First-principles data

When Sc2O3 in P63/mmc (on the lattice of In2O3) is calculated with HSE, the computed band gap is 4.57 eV. Experiment gives unstrained Sc2O3 (cubic, Ia-3) a band gap of 6.0 eV.